Simulation summary

At the rev-vdW-DF2 level, MoO2Br2 adsorbed on Mo(321) precovered with 5.4 Si per nm² (1.11 nm² cell) (remark: it may split as it lands) shows a longest intra-adsorbate Mo-O bond length of 2.16 Å.